With HSE06, we obtain for BaNiO₃ (barium nickelate) (space group No. 201) a magnetic moment per atom of 0.00 μ_B/atom.
With r2SCAN, we obtain for Li₄La₃Pt₄ (space group No. 71) a magnetic moment per atom of 0.00 μ_B/atom.
With r2SCAN+rVV10, we obtain for LiCaPdAgSb2 (space group R3m) a magnetic moment per atom of 0.00 μ_B/atom.
Calculations on Cs3Bi2V3O12 (space group R-3c) with r2SCAN yield a magnetic moment per atom of 0.00 μ_B/atom.
Calculations on Ru3RhSb9Te3 (space group R3) with r2SCAN yield a magnetic moment per atom of 0.00 μ_B/atom.
Calculations on Hf2Pt2InSb (space group I-42d) with r2SCAN yield a magnetic moment per atom of 0.00 μ_B/atom.
With r2SCAN+rVV10, we obtain for MoO3 (space group P4mm) a magnetic moment per atom of 0.00 μ_B/atom.
Calculations on Li2VHO2 (space group P-3m1) with r2SCAN yield a magnetic moment per atom of 0.00 μ_B/atom.